First-principles data

Calculations on an O atom (bonded to 1 In and 3 Ga at 1.90 to 2.22 Å) in amorphous mixed oxide of indium, gallium and zinc in the atomic proportions 3:2:1 (defect-free, melt-quenched sample 4) with LAK on r2SCAN geometries (remark: such values missed their lab check; a learned potential made the glass) yield a ¹⁷O quadrupolar coupling constant C_Q of 3.74 MHz.
With r2SCAN, we obtain for the point defect B(O) in bixbyite indium oxide (space group Ia-3, #206) (q = +5, off-site relaxation to a geometry resembling B_i + neighboring vacancy) an on-site force constant of B along the softest direction of 26.0 eV/Å², an on-site force constant of B along the intermediate principal axis of 29.6 eV/Å² and a largest eigenvalue of the on-site force-constant matrix of B of 33.4 eV/Å².
With ωB97X-D3(BJ), we obtain for the gas-phase silylation Rh(hfac)(CO)2 + SiHCl3 → Rh(SiCl3)(CO)2 + Hhfac (Hhfac: hexafluoroacetylacetone (enol), hfac: hexafluoroacetylacetonate) a relative entropy ΔS of the singlet TS in step 1 of 2 at 298 K and 1 bar (separated reactants as zero) of -177.4 J/(mol K) and a zero-point vibrational energy (ZPVE) of the transition state relative to the separated reactants for singlet step 1 of 2 of -0.5 kJ/mol.
Calculations on the reaction La-O + HBr → La-Br + H-O of one molecule with one La-O bond in glassy La2Si2O7 (attack at La in 8-fold O coordination, breaking a typical 2.52 Å bond to O, which has 1 Si and 3 La nearest neighbors and bond angles of 96°, 113° and 125° with that bond) with r2SCAN+rVV10 (remark: this method missed its lab check on reaction energies; a learned potential made the glass; other bonds change too; the search is unsure in glasses with a metal; the molecule falls apart with no barrier; the attacked bond doesn't fully break) yield a Gibbs free energy of reaction at 25 °C with each gas at 1 bar of 1.26 eV, a Gibbs free energy of reaction at 400 °C with each gas at 1 bar of 1.87 eV and a Gibbs free energy of reaction at 900 °C with each gas at 1 bar of 2.65 eV.
Calculations on CH2* dissociation to CH* + H* at the (100) surface of iridium with harmonic transition-state theory on rev-vdW-DF2 (remark: this method missed its lab check on barriers) yield a log10 of the forward rate constant in s⁻¹ at 200 °C of 11.8, a log10 of the forward rate constant in s⁻¹ at 300 °C of 12.1, a log10 of the forward rate constant in s⁻¹ at 400 °C of 12.3 and a log10 of the reverse rate coefficient in s⁻¹ per surface site at 300 °C, for unit coverages of the reacting species of 3.9.
With HSE06, we obtain for Si_i near the SiO2/Si3N4 interface (in a-Si3N4 2.4 Å from interface 1, nearest neighbours 2 N + 1 O + 1 Si when q = +2, 2 N + 1 Si when q = -2) (remark: one site in one model) a total spin moment in charge state +1 of 1 μ_B, a distance from the Si atom to its nearest bonded neighbor, N, in the +1 charge state of 1.667 Å, an IAO charge of the Si atom, charge state +1 of 1.07 e and a max. Hirshfeld spin per atom (Si, q = +1) of 0.51 μ_B.
Calculations on the bond-breaking step CH3CH(CH3)OH* → CH3C(CH3)OH* + hydrogen adatom on molybdenum (110) with a preadsorbed PF3 density of 3.6 nm⁻² (simulation cell of 1.12 nm² in the surface plane) with RPBE//rev-vdW-DF2 (remark: any barrier to entering the layer is left out) yield a transition-state energy referenced to the vapour-phase reactant of 1.16 eV.
With PBEsol on r2SCAN geometries, we obtain for vacancy-mediated cadmium diffusion in HfN (hafnium nitride) (space group Fm-3m, #225) (substitutional on the N site, paired with V_N) (remark: not checked against measurements) a solute–vacancy binding energy (positive = attractive) of 0.26 eV.
With HSE06-D3(BJ)//r2SCAN+rVV10, we obtain for the etch step (*Si)2(*SiH)SiH → the surface without it + SiH2(g) (SiH2 leaving, with its neighbour's H) on H-Si(100) surface (2×1, 1 H on each dimer atom) (periodic slab with a lateral area of 1.18 nm²) (remark: r2SCAN+rVV10 missed its lab check on desorption; for the first to leave a perfect terrace) an energy change on reaction to the separated products of 6.88 eV.
Calculations on the removal of one surface atom as Co(g) on initially bare CoSi2(111), ending in a Si-Co-Si trilayer, after adsorbing 8.2 S per nm² (1.10 nm² cell) with r2SCAN+rVV10 (remark: not checked against measurements; a rebuilt layer, which a real surface needn't reach; an upper bound) yield a lowest removal energy found among the sites, with any ligands supplied by the surface of 5.99 eV.
With collision theory for hard spheres 5 Å across, we obtain for Al(N(CH3)2)3 + Cl → Al(CH3NCH2)(N(CH3)2)2 + HCl in the gas phase (remark: not checked against measurements; no saddle was found, and the real rate may be far lower; the pair may be trapped as a complex) a log10 of an upper limit on the rate constant (cm³ molecule⁻¹ s⁻¹) at 100 °C in the high-pressure limit of -9.4, a log10 of an upper limit on the rate constant (cm³ molecule⁻¹ s⁻¹) at 200 °C in the high-pressure limit of -9.3, a log10 of an upper limit on the rate constant (cm³ molecule⁻¹ s⁻¹) at 300 °C in the high-pressure limit of -9.3 and a log10 of an upper limit on the rate constant (cm³ molecule⁻¹ s⁻¹) at 400 °C in the high-pressure limit of -9.3.
Calculations on polar orthorhombic Hf0.5Zr0.5O2 (space group 29) with cation-site Ca at 6.25% and compensating O vacancies on 3.12% of the O sublattice (polar-phase (001) in-plane lattice, ε∥ = +2%, this phase in its lowest-energy epitaxial orientation, single quasirandom Hf15Zr15Ca2O62 supercell) with r2SCAN+rVV10 (remark: not checked against measurements) yield a pseudocubic short-axis length of 4.994 Å, a second-longest pseudocubic lattice parameter of 5.146 Å and a longest cell edge in the pseudocubic setting of 5.362 Å.
With r2SCAN+rVV10, we obtain for the reaction Ge-Se + H2 → Ge-H + H-Se of one molecule with one Ge-Se bond in glassy GeSe2 (at the transition state, at one 2.4 Å Ge–Se bond picked for a low product, with the attacked Ge bonded to 4 Se, and the leaving Se to 2 Ge at 79° to the bond) (remark: a learned potential made the glass) a Bader charge on Ge at the site of attack of 0.92 e, a Bader charge on the leaving Se atom of -0.59 e, a QTAIM charge of the molecule's attacking H atom of -0.07 e and a net atomic charge of the transferred H from Bader analysis of 0.03 e.
Calculations on a C atom (bonded to 3 H and C) of intact adsorbed BuNH2 on bare Co(0001) (coverage 1.19 per nm²) with PBEsol ΔSCF on r2SCAN+rVV10 geometries (remark: not checked against measurements; the hole is probably overscreened in this small cell) yield a core-level C 1s binding-energy shift (relative to C bonded to 3 H and C in gaseous BuNH2, after adding the adsorbate-free surface's work function) of -0.77 eV.
Calculations on an In atom (with a share of the trapped electrons; neighbours O at 2.04, 2.10, 2.12, 2.24 and 2.37 Å; nearest metal Ga at 3.12 Å; 2.25 Å from the defect) at an O vacancy (charge 0; the missing O was bonded to 2 In and 2 Ga; nearest metals Ga at 1.7 Å, In at 2.3 Å, Ga at 2.4 Å, In at 2.5 Å and Ga at 3.5 Å) in amorphous In-Ga oxide (In:Ga = 3:1) with r2SCAN (remark: such values missed their lab check, which had only other elements; a learned potential made the glass; the structure isn't a minimum in HSE06; it may ionize in a larger cell) yield a ¹¹⁵In nuclear quadrupole coupling constant (C_Q) of -293 MHz and an EFG tensor asymmetry of 0.34.
Calculations on the Si(La)–V(O) pair in A-type lanthanum oxide (charge 0, spin 1/2, on the O site with 4 La at a mean 2.39 Å, about Cs symmetry, nucleus: La with 7 O at 2.33 to 2.77 Å, 3.85 Å from the atom with the most spin, mean of 2 alike) with DD-PBE0 on HSE06 geometries (remark: this charge is never the stable one) yield a local spin population from Voronoi analysis of 0.005 electrons.
Calculations on the reaction AsH3(g) + CH3* → AsH2* + CH4(g) (exchange with a surface group; the molecule's H atom bonds to the surface group's C atom, and the rest of the molecule stays on the surface) at a surface Ga atom on otherwise clean GaSb(110) (a neighbouring Sb bears H, 1.58 nm² cell) with r2SCAN+rVV10 yield a Bader net atomic charge on the reacting C atom, transition state of -0.46 e, a Bader net atomic charge on the reacting As atom, transition state of 0.30 e and a Bader net atomic charge on the reacting H atom, transition state of 0.18 e.
With RPBE ΔSCF on r2SCAN+rVV10 geometries, we obtain for an N atom (bonded to O and Co) of intact adsorbed Co(CO)3(NO) on Ru(0001) surface with a 1/4 ML p(2×2) oxygen adlayer in hcp hollow sites (coverage = 0.99/nm2) (remark: its lab check passed, but had no case like this) a BE(N 1s) relative to the Fermi edge with single-line experimental calibration of 400.23 eV.
With rev-vdW-DF2, we obtain for IrCl(CO)3 on IrSi(011) (axes b < a < c), Si termination, precovered with 7.6 I per nm² (simulation cell of 1.57 nm² in the surface plane) (remark: this method missed its lab check on clean surfaces; an adsorbed state may be short-lived; it may split as it lands; it binds differently on the clean surface) a change in adsorption energy relative to the clean surface (positive = weaker binding) of 2.38 eV.
Calculations on an additional S atom in a-TiSi (in one cell, at the most stable site, with nearby atoms Ti 2.28, Ti 2.30, Ti 2.38, Ti 2.50, Ti 2.54, Ti 2.69, Ti 2.72 Å away) with r2SCAN (remark: a most stable site has a host atom moved to another place, and a lower one may have been missed; a learned potential made the glass) yield a net Bader charge of the sulfur atom of -1.56 e, an approximate partial volume of S of 19.8 Å3 and a displacement of the most displaced host atom (Si) of 2.91 Å.
Calculations on a single In adatom at an A step (with a square microfacet) of Rh(111) with transition-state theory on RPBE with PBEsol's prefactor (remark: the same calculation in r2SCAN+rVV10 missed its lab check on barriers; only a scale, as the barrier is under 3 kT) yield a hop frequency per pathway on the terrace at 25 °C of 1.4e+11 s⁻¹, a hop frequency per pathway on the terrace at 100 °C of 2.1e+11 s⁻¹, a hop frequency per pathway on the terrace at 250 °C of 3.5e+11 s⁻¹ and a hop frequency per pathway on the terrace at 400 °C of 4.7e+11 s⁻¹.
Calculations on Al(CH3)ClF on the mixed aluminum/ruthenium-terminated RuAl (110) surface with RPBE//rev-vdW-DF2 (remark: the same calculation in rev-vdW-DF2 missed its lab check) yield an energy of adsorption (negative = exothermic) of -1.00 eV and an E_form (ref. Al(s), CH4(g), HCl(g), HF(g), H2(g)) of -2.65 eV.
With r2SCAN + T-matrix and Boltzmann transport, we obtain for the point defect Co(Zn) in ZnInGaO4 (indium gallium zinc oxide) (space group R3m, #160) (ordered structure, neutral charge state, 3 unpaired electrons, defect concentration 1×10²⁰ cm⁻³) (remark: this method missed its lab check; leaves out scattering by the defect's spin or reorientation; the real, disordered material conducts heat much less well) a phonon thermal conductivity normal to the c-axis at 300 K of 27.1 W/m·K and a κph(300 K) along c of 17.2 W/m·K.
With r2SCAN-D4//ωB97X-D3(BJ), we obtain for the gas-phase reaction Hf(N(CH3)2)4 + Si2H6 → HfH(N(CH3)2)3 + CH3N(CH3)SiH2SiH3 (remark: not checked against measurements) a H(products) − H(reactants) at 298 K of 57.0 kJ/mol.